Computed values

PtRh [Pmmn] by PET-OMAD-S (machine-learned potential) => bulk modulus B0 278 GPa
Zn2ZrO4 [Pbam] by SevenNet-l3i5 (machine-learned potential) => bulk modulus B0 149 GPa
KGaSiS4 [I-4] by DFT-HSE06 => bulk modulus B0 27 GPa
PbGe3 [Cmcm] by PET-MAD-S 1.6 (machine-learned potential) => bulk modulus B0 51 GPa
GaIn4N5 [I4/m] by SevenNet-l3i5 (machine-learned potential) => bulk modulus B0 169 GPa
Na3InI6 [R-3] by PET-OMAD-S (machine-learned potential) => bulk modulus B0 12 GPa
AuAgIn2 [Pm] by DFT-PBEsol (remark: doubtful: it relaxed to a cell whose proportions differ from the given one's by over 8%) => bulk modulus B0 81 GPa
Ti8ZnPt3 [C2/m] by SevenNet-l3i5 (machine-learned potential) => bulk modulus B0 154 GPa
Ga2AsBi [I-42d] by PET-OMAD-S (machine-learned potential) => bulk modulus B0 50 GPa
V4InGaC2 [P-6m2] by DFT-PBEsol => bulk modulus B0 180 GPa
LuZn [Pm-3m], at the lattice parameters of ScZn by DFT-PBEsol => bulk modulus B0 117 GPa
LiBaSrCuO4 [Pmmm] by HSEsol => bulk modulus B0 102 GPa
CoPt3 [I4/mmm] by PET-OMat-S (machine-learned potential) => bulk modulus B0 213 GPa
Au2CuVTe4 [P-42m] by PET-MAD-S 1.6 (machine-learned potential) => bulk modulus B0 35 GPa
Ta2Nb2Au [C2/m] by MACE-MPA-0 (machine-learned potential) => bulk modulus B0 177 GPa
Sr2YS3 [P-3m1] by DFT-PBEsol => bulk modulus B0 68 GPa